r2SCAN shifted to the HSE06 gap run on Rb2CdP2O7 (P2_1/c) finished: refractive index at long wavelengths = 1.55, electronic permittivity = 2.40, refractive index at 589 nm = 1.56, birefringence at long wavelengths = 0.010, birefringence at 589 nm = 0.011, Abbe number = 67
HSE06 run on ZnMo8O10 (I4_1) finished: computed least direct gap = 0.85 eV
r²SCAN run on Ba2Ga3Si (Fmmm) finished: formation energy = -0.58 eV/atom
r2SCAN+U run on dugganite-type Pb3Mn3(TeO6)(PO4)2 finished: formation energy = -2.00 eV/atom